Relaxed structures from a DFT study of Si on Al's site at the Sb core of the 30° Shockley partial in AlSb (F-43m)

They can include metastable forms and reference structures, such as a clean host or a free molecule. Learned potentials proposed many of the starting structures, and made any amorphous part.

The defect in the dipole's cell (Al287Sb288Si, charge -2, net moment 1 μB), relaxed in r2SCAN:
576
Lattice="23.3494 -21.4254 1.0394 22.1577 21.4254 -0.9375 0 0 17.4789" pbc="T T T"
Sb 13.614 10.24 -0.402
Al 16.155 11.124 -0.265
Al 31.302 11.158 -0.328
Sb 18.734 6.678 -0.217
Sb 26.318 6.672 -0.182
Al 21.262 7.562 -0.18
Al 28.831 7.563 -0.24
Sb 21.237 10.238 -0.191
Sb 28.799 10.234 -0.241
Al 23.763 11.13 -0.184
Sb 16.183 13.807 -0.235
Al 18.723 14.693 -0.155
Al 26.293 14.706 -0.17
Al 26.391 3.999 -0.124
Sb 23.77 13.806 -0.141
Sb 18.786 17.37 -0.061
Sb 26.328 17.383 -0.078
Al 16.547 0.438 0.019
Al 21.324 18.277 -0.029
Sb 14.079 -0.484 0.079
Al 29.271 -3.123 0.248
Al 14.131 -3.163 0.262
Sb 31.915 -7.571 0.421
Sb 34.465 -3.914 0.414
Al 11.691 -6.832 0.479
Al 34.446 -6.621 0.522
Sb 11.692 -4.204 0.478
Sb 9.144 -7.614 0.652
Al 6.688 -3.122 0.823
Al 37.025 -3.068 0.909
Sb 6.785 -0.419 1.097
Al 4.296 0.471 1.101
Sb 44.862 -0.466 1.175
Al 42.375 0.447 1.235
Sb 4.603 3.135 1.339
Sb 37.19 -0.407 1.365
Al 7.188 3.942 1.433
Sb 7.252 6.637 1.527
Al 37.578 4.081 1.615
Sb 37.621 6.742 1.652
Al 9.799 7.518 1.706
Sb 12.443 3.045 1.826
Sb 35.071 3.26 1.807
Al 32.589 7.625 1.802
Sb 32.574 10.282 1.828
Al 12.344 11.157 1.759
Al 14.967 3.983 1.946
Sb 14.912 6.666 1.863
Sb 30.097 6.68 1.937
Sb 17.431 10.238 1.932
Sb 10.345 -0.647 1.987
Al 30.16 4.004 2.001
Sb 22.535 6.673 2.012
Al 17.446 7.559 1.955
Al 25.055 7.562 2.004
Sb 25.022 10.234 1.996
Al 19.965 11.125 1.991
Al 27.541 11.126 1.953
Sb 19.98 13.802 2.032
Sb 27.535 13.796 1.996
Sb 32.741 -0.456 2.116
Sb 20.088 3.113 2.056
Sb 27.656 3.106 2.066
Al 22.605 3.999 2.073
Al 22.509 14.696 2.053
Sb 22.555 17.371 2.147
Al 25.081 18.278 2.128
Sb 17.78 -0.459 2.229
Sb 25.306 -0.463 2.213
Al 12.783 0.401 2.231
Al 20.268 0.442 2.21
Al 27.814 0.432 2.177
Sb 20.394 -18.298 2.398
Al 22.917 -17.394 2.367
Sb 22.992 -14.717 2.443
Al 22.994 -6.692 2.441
Sb 15.393 -4.041 2.448
Sb 22.934 -4.019 2.363
Al 17.888 -3.131 2.37
Al 25.454 -3.135 2.373
Al 17.975 -13.805 2.501
Al 25.523 -13.828 2.46
Sb 25.55 -11.15 2.483
Sb 17.98 -11.136 2.523
Al 28.088 -10.279 2.542
Al 20.497 -10.25 2.477
Sb 20.475 -7.578 2.453
Sb 28.078 -7.597 2.501
Al 15.436 -6.71 2.517
Sb 30.566 -4.018 2.476
Al 33.091 -3.081 2.529
Al 12.951 -10.311 2.644
Al 30.608 -6.698 2.581
Al 10.419 -3.251 2.631
Al 35.053 0.72 2.616
Sb 33.168 -11.203 2.691
Sb 12.95 -7.664 2.652
Sb 35.716 -7.567 2.739
Al 7.889 -6.731 2.86
Al 38.264 -6.708 2.979
Sb 7.904 -4.07 2.958
Sb 38.321 -4.027 3.07
Al 40.884 -3.148 3.173
Sb 3.029 -0.465 3.24
Si 8.198 0.3 3.297
Al 0.553 0.456 3.301
Sb 41.138 -0.478 3.405
Al 38.645 0.397 3.506
Sb 8.485 2.96 3.611
Sb 38.798 3.099 3.75
Sb 11.064 6.563 3.916
Al 36.369 7.62 3.858
Al 11.089 3.837 3.968
Al 33.869 4.184 4.003
Sb 33.831 6.823 3.994
Al 13.599 7.523 4.024
Sb 13.608 10.227 3.968
Al 31.314 11.15 4.036
Al 28.837 7.573 4.127
Sb 28.804 10.242 4.127
Al 16.147 11.123 4.106
Sb 16.172 13.81 4.139
Sb 16.276 3.106 4.165
Sb 31.428 3.108 4.174
Al 18.798 4 4.222
Al 26.388 3.998 4.244
Sb 18.734 6.676 4.153
Sb 26.324 6.672 4.186
Al 21.261 7.561 4.19
Sb 21.237 10.236 4.177
Al 23.762 11.129 4.185
Sb 23.77 13.803 4.226
Al 18.713 14.693 4.22
Al 26.292 14.705 4.196
Al 31.521 0.411 4.326
Sb 23.879 3.106 4.269
Sb 18.769 17.37 4.322
Sb 26.335 17.379 4.281
Al 21.308 18.277 4.348
Sb 21.534 -0.455 4.407
Sb 29.023 -0.464 4.406
Al 16.485 0.436 4.38
Al 24.038 0.434 4.389
Sb 24.159 -18.293 4.547
Al 21.659 -3.126 4.538
Sb 14.006 -0.475 4.457
Al 19.142 -17.401 4.6
Al 26.703 -17.391 4.572
Sb 26.783 -14.715 4.648
Al 21.734 -13.826 4.636
Sb 24.263 -7.585 4.636
Al 19.21 -6.689 4.638
Sb 19.151 -4.018 4.565
Sb 26.735 -4.031 4.583
Al 14.115 -3.149 4.62
Al 29.258 -3.128 4.626
Sb 19.214 -14.721 4.671
Al 29.339 -13.869 4.739
Sb 29.368 -11.176 4.74
Sb 21.753 -11.148 4.661
Al 24.279 -10.261 4.664
Al 16.722 -10.248 4.719
Sb 16.699 -7.581 4.701
Al 26.792 -6.706 4.669
Sb 14.215 -11.151 4.822
Sb 31.918 -7.573 4.789
Al 11.674 -6.758 4.823
Sb 11.65 -4.111 4.819
Sb 34.482 -3.915 4.778
Al 31.905 -10.272 4.851
Al 34.451 -6.623 4.888
Sb 9.15 -7.615 5.017
Al 6.69 -3.111 5.171
Al 35.111 0.72 5.232
Al 37.064 -3.104 5.259
Al 4.31 0.461 5.41
Sb 6.792 -0.435 5.452
Sb 44.807 -0.465 5.576
Al 42.314 0.445 5.646
Sb 37.421 -0.476 5.718
Sb 4.617 3.122 5.705
Al 7.217 3.892 5.823
Sb 7.261 6.605 5.877
Al 37.604 4.083 5.954
Sb 37.631 6.743 6.02
Sb 35.114 3.236 6.132
Al 9.8 7.509 6.069
Al 12.342 11.156 6.127
Sb 10.281 -0.613 6.212
Sb 12.441 3.025 6.215
Sb 14.911 6.663 6.233
Al 32.584 7.641 6.207
Sb 32.571 10.297 6.215
Al 14.955 3.978 6.318
Al 30.151 4.013 6.339
Sb 30.093 6.689 6.307
Al 17.444 7.557 6.322
Sb 17.432 10.237 6.299
Al 27.542 11.13 6.322
Sb 20.086 3.113 6.428
Sb 27.649 3.108 6.435
Al 22.605 3.997 6.444
Sb 22.536 6.672 6.381
Al 25.055 7.561 6.371
Sb 25.024 10.234 6.365
Al 19.966 11.122 6.359
Sb 19.984 13.799 6.398
Sb 27.537 13.799 6.363
Al 22.513 14.696 6.419
Sb 32.959 -0.395 6.47
Sb 22.566 17.37 6.51
Al 25.092 18.281 6.487
Sb 17.753 -0.453 6.586
Sb 25.277 -0.466 6.601
Al 12.669 0.358 6.621
Al 20.251 0.441 6.572
Al 27.774 0.434 6.576
Al 22.906 -17.395 6.742
Sb 22.928 -4.02 6.739
Al 17.872 -3.124 6.738
Al 25.447 -3.136 6.747
Sb 20.38 -18.3 6.772
Sb 22.988 -14.717 6.815
Al 25.52 -13.825 6.833
Sb 20.472 -7.576 6.828
Al 22.991 -6.692 6.814
Sb 15.375 -4.025 6.815
Sb 30.592 -3.997 6.84
Al 17.981 -13.801 6.87
Sb 17.981 -11.132 6.897
Sb 25.552 -11.146 6.853
Al 28.091 -10.271 6.907
Al 20.498 -10.248 6.85
Sb 28.088 -7.587 6.868
Al 15.425 -6.693 6.885
Al 30.621 -6.682 6.946
Al 33.122 -3.046 6.886
Al 12.941 -10.273 7.013
Sb 12.927 -7.617 7.005
Al 10.397 -3.124 6.994
Sb 33.169 -11.21 7.056
Sb 35.711 -7.567 7.111
Al 7.889 -6.713 7.22
Sb 7.906 -4.058 7.314
Al 38.258 -6.705 7.36
Sb 38.303 -4.022 7.468
Al 40.864 -3.139 7.557
Sb 3.067 -0.462 7.582
Al 8.321 0.33 7.701
Al 0.589 0.453 7.652
Sb 41.047 -0.461 7.828
Al 38.546 0.472 7.965
Sb 8.523 3.023 8.023
Sb 38.782 3.147 8.134
Al 36.367 7.619 8.223
Al 11.088 3.892 8.331
Al 33.867 4.063 8.346
Sb 11.082 6.602 8.287
Sb 13.617 10.242 8.337
Sb 33.855 6.734 8.353
Al 13.611 7.545 8.393
Al 31.304 11.176 8.406
Sb 16.27 3.107 8.535
Sb 31.392 3.135 8.531
Sb 18.732 6.677 8.522
Al 28.832 7.57 8.499
Sb 21.236 10.236 8.547
Sb 28.802 10.242 8.497
Al 16.157 11.126 8.474
Sb 16.185 13.809 8.505
Al 31.606 0.471 8.612
Sb 23.878 3.105 8.641
Al 18.792 4 8.592
Al 26.389 4.001 8.617
Sb 26.318 6.674 8.558
Al 21.26 7.56 8.56
Al 23.762 11.128 8.554
Sb 23.768 13.802 8.596
Al 18.724 14.694 8.585
Al 26.289 14.703 8.562
Sb 26.328 17.374 8.65
Sb 29.1 -0.455 8.74
Sb 18.789 17.37 8.681
Al 21.328 18.277 8.713
Sb 13.987 -0.468 8.826
Sb 21.502 -0.455 8.782
Al 16.467 0.436 8.75
Al 24.008 0.432 8.769
Sb 24.167 -18.295 8.91
Al 26.71 -17.396 8.933
Sb 19.135 -4.014 8.936
Sb 26.745 -4.023 8.948
Al 21.646 -3.127 8.909
Al 19.143 -17.395 8.978
Sb 19.214 -14.716 9.043
Sb 26.788 -14.719 9.012
Al 21.735 -13.824 9.009
Sb 21.758 -11.147 9.031
Al 24.283 -10.258 9.034
Sb 24.269 -7.582 9.005
Al 19.197 -6.687 9.009
Al 26.799 -6.701 9.035
Al 14.098 -3.135 8.996
Al 29.272 -3.123 8.987
Al 29.344 -13.872 9.085
Sb 29.369 -11.178 9.098
Al 16.712 -10.247 9.089
Sb 16.684 -7.578 9.071
Sb 14.198 -11.141 9.188
Al 31.905 -10.274 9.215
Sb 31.915 -7.574 9.157
Al 11.662 -6.719 9.191
Sb 11.624 -4.072 9.173
Sb 34.465 -3.916 9.152
Al 34.446 -6.622 9.26
Sb 9.144 -7.596 9.381
Al 6.685 -3.128 9.536
Al 37.026 -3.07 9.65
Sb 6.779 -0.454 9.765
Al 4.315 0.461 9.777
Sb 44.868 -0.468 9.935
Al 42.38 0.445 9.986
Sb 37.192 -0.409 10.11
Sb 4.626 3.129 10.069
Al 7.213 3.965 10.168
Sb 7.253 6.658 10.248
Al 37.579 4.081 10.355
Sb 37.623 6.742 10.391
Al 9.802 7.529 10.435
Sb 35.071 3.26 10.547
Al 32.589 7.636 10.54
Al 12.347 11.164 10.497
Sb 12.439 3.047 10.575
Sb 14.914 6.671 10.603
Sb 32.57 10.296 10.566
Sb 10.268 -0.58 10.676
Al 14.953 3.986 10.687
Al 30.161 4.009 10.74
Sb 30.099 6.686 10.675
Al 17.446 7.561 10.694
Al 25.052 7.561 10.743
Sb 17.434 10.242 10.672
Sb 25.022 10.234 10.735
Al 19.968 11.128 10.73
Al 27.54 11.129 10.691
Sb 27.535 13.798 10.731
Sb 20.079 3.111 10.797
Sb 27.657 3.108 10.805
Al 22.599 3.996 10.813
Sb 22.532 6.67 10.752
Sb 19.985 13.806 10.772
Al 22.516 14.7 10.791
Sb 32.742 -0.456 10.854
Al 27.815 0.434 10.915
Sb 22.571 17.376 10.887
Al 25.101 18.287 10.86
Sb 17.717 -0.45 10.972
Sb 25.307 -0.463 10.95
Al 12.661 0.382 10.988
Al 20.222 0.439 10.951
Sb 20.396 -18.3 11.138
Al 22.919 -17.396 11.107
Sb 22.933 -4.018 11.102
Al 17.859 -3.121 11.112
Al 25.454 -3.135 11.112
Sb 22.995 -14.719 11.183
Al 17.976 -13.804 11.241
Al 25.526 -13.829 11.199
Sb 25.552 -11.151 11.221
Al 20.498 -10.249 11.217
Sb 20.474 -7.577 11.191
Sb 28.079 -7.597 11.235
Al 22.994 -6.692 11.18
Sb 15.358 -4.02 11.19
Sb 30.568 -4.019 11.214
Sb 17.981 -11.134 11.262
Al 28.09 -10.279 11.27
Al 15.414 -6.688 11.259
Al 30.61 -6.698 11.317
Al 33.092 -3.081 11.268
Sb 33.172 -11.193 11.427
Al 12.931 -10.248 11.382
Sb 12.905 -7.583 11.383
Al 10.378 -3.105 11.357
Al 35.054 0.721 11.355
Sb 35.718 -7.562 11.478
Al 7.888 -6.723 11.591
Al 38.267 -6.705 11.719
Sb 7.906 -4.071 11.678
Sb 38.325 -4.025 11.811
Al 40.889 -3.148 11.915
Sb 3.098 -0.455 11.976
Al 0.604 0.45 12.045
Al 8.206 0.401 11.951
Sb 41.143 -0.478 12.154
Al 38.649 0.396 12.25
Sb 8.491 3.067 12.368
Sb 38.801 3.097 12.488
Al 36.365 7.631 12.588
Al 11.07 3.898 12.681
Al 33.869 4.187 12.741
Sb 11.078 6.608 12.655
Sb 33.83 6.827 12.731
Sb 13.617 10.244 12.708
Al 13.61 7.545 12.763
Al 16.155 11.133 12.846
Al 31.314 11.157 12.777
Sb 16.264 3.105 12.906
Sb 31.429 3.109 12.911
Sb 18.73 6.673 12.893
Sb 26.324 6.673 12.925
Al 21.258 7.559 12.93
Al 28.836 7.575 12.866
Sb 21.237 10.235 12.917
Sb 28.803 10.246 12.866
Al 23.762 11.128 12.924
Sb 16.179 13.818 12.879
Al 26.296 14.703 12.933
Sb 23.878 3.105 13.007
Al 18.79 3.996 12.965
Al 26.388 3.998 12.983
Sb 23.773 13.804 12.965
Al 18.721 14.698 12.96
Sb 26.34 17.378 13.023
Sb 21.527 -0.455 13.132
Sb 29.026 -0.465 13.143
Al 16.425 0.434 13.145
Al 24.033 0.433 13.121
Al 31.523 0.412 13.063
Sb 18.78 17.375 13.063
Al 21.322 18.28 13.087
Sb 13.923 -0.474 13.221
Sb 24.171 -18.295 13.283
Al 19.145 -17.403 13.339
Al 26.716 -17.398 13.297
Sb 19.145 -4.017 13.295
Sb 26.737 -4.034 13.32
Al 21.654 -3.127 13.273
Sb 19.218 -14.723 13.409
Sb 26.79 -14.719 13.385
Al 21.738 -13.828 13.375
Sb 21.757 -11.15 13.399
Al 24.282 -10.262 13.402
Sb 16.693 -7.579 13.43
Sb 24.265 -7.586 13.374
Al 19.205 -6.688 13.373
Al 26.796 -6.71 13.407
Al 14.092 -3.14 13.381
Al 29.26 -3.129 13.364
Al 29.337 -13.846 13.458
Sb 29.367 -11.159 13.472
Sb 14.207 -11.136 13.541
Al 16.719 -10.245 13.453
Sb 31.92 -7.567 13.528
Sb 34.483 -3.912 13.517
Al 31.907 -10.265 13.587
Al 11.641 -6.686 13.582
Al 34.453 -6.619 13.627
Sb 11.59 -4.015 13.565
Sb 9.14 -7.606 13.757
Al 6.707 -3.146 13.903
Al 37.064 -3.102 13.998
Al 35.108 0.721 13.97
Sb 6.891 -0.47 14.12
Al 4.403 0.455 14.158
Sb 44.84 -0.463 14.317
Al 42.337 0.444 14.386
Sb 4.634 3.13 14.439
Sb 37.417 -0.475 14.457
Al 7.203 3.996 14.525
Sb 7.252 6.679 14.618
Al 37.604 4.083 14.687
Sb 37.63 6.744 14.746
Al 9.803 7.535 14.806
Sb 12.409 3.043 14.941
Sb 35.114 3.238 14.869
Al 32.583 7.64 14.945
Al 12.347 11.166 14.867
Sb 14.906 6.659 14.974
Sb 30.093 6.687 15.045
Sb 17.432 10.235 15.039
Sb 32.57 10.296 14.954
Al 14.946 3.971 15.057
Al 30.151 4.012 15.077
Sb 22.535 6.671 15.12
Al 17.441 7.554 15.063
Al 25.054 7.559 15.11
Sb 25.02 10.232 15.105
Al 19.967 11.123 15.099
Al 27.539 11.122 15.064
Sb 19.988 13.8 15.138
Sb 27.528 13.79 15.108
Sb 32.958 -0.395 15.209
Sb 20.088 3.111 15.165
Sb 27.649 3.107 15.173
Al 22.605 3.996 15.183
Al 22.518 14.698 15.159
Al 25.105 18.286 15.23
Sb 17.766 -0.458 15.31
Sb 25.279 -0.468 15.332
Al 20.26 0.44 15.301
Al 27.775 0.433 15.311
Sb 22.576 17.374 15.252
Al 12.675 0.402 15.423
Sb 20.387 -18.3 15.511
Al 22.914 -17.397 15.477
Al 22.993 -6.694 15.55
Sb 15.381 -4.038 15.548
Sb 22.93 -4.021 15.471
Al 17.878 -3.129 15.474
Al 25.449 -3.139 15.483
Sb 22.994 -14.719 15.554
Al 17.982 -13.802 15.604
Al 25.525 -13.826 15.568
Sb 17.983 -11.134 15.629
Sb 25.554 -11.147 15.592
Al 28.093 -10.272 15.649
Al 20.499 -10.25 15.585
Sb 20.474 -7.578 15.56
Sb 28.089 -7.588 15.609
Al 15.428 -6.705 15.622
Sb 30.592 -3.996 15.58
Al 33.122 -3.045 15.626
Al 12.94 -10.278 15.738
Sb 12.926 -7.621 15.723
Al 30.622 -6.682 15.687
Sb 33.172 -11.19 15.798
Sb 35.714 -7.559 15.851
Al 10.398 -3.271 15.855
Al 7.881 -6.74 15.97
Al 38.261 -6.701 16.099
Sb 7.879 -4.083 16.075
Sb 38.305 -4.018 16.207
Al 40.866 -3.136 16.293
Sb 3.129 -0.456 16.329
Sb 10.433 -0.676 16.41
Al 8.053 0.447 16.378
Al 0.632 0.45 16.393
Sb 41.047 -0.458 16.558
Al 38.545 0.476 16.7
Sb 8.476 3.09 16.726
Sb 38.782 3.151 16.871
Sb 11.073 6.606 17.027
Al 36.37 7.606 16.953
Al 11.072 3.897 17.066
Al 33.866 4.06 17.085
Sb 33.855 6.729 17.09
Al 13.608 7.542 17.133
Sb 16.278 3.103 17.272
Sb 31.391 3.133 17.27
Al 18.799 4.002 17.33
Al 31.604 0.47 17.352
Sb 23.88 3.104 17.379
Sb 21.517 -0.458 17.51
Sb 29.098 -0.456 17.479
Al 24.019 0.431 17.503
Sb 24.172 -18.295 17.65
Al 21.655 -3.129 17.644
Al 19.145 -17.394 17.714
Al 26.711 -17.395 17.662
Al 21.735 -13.824 17.745
Sb 24.269 -7.582 17.743
Al 19.205 -6.693 17.743
Sb 19.147 -4.022 17.666
Sb 26.745 -4.025 17.688
Sb 19.214 -14.716 17.78
Sb 26.789 -14.718 17.753
Al 29.34 -13.862 17.844
Sb 21.757 -11.147 17.769
Al 16.716 -10.259 17.823
Al 24.283 -10.259 17.772
Sb 16.694 -7.59 17.802
Al 26.799 -6.702 17.777
Sb 14.204 -11.157 17.909
Sb 29.368 -11.171 17.85
Al 31.905 -10.27 17.96
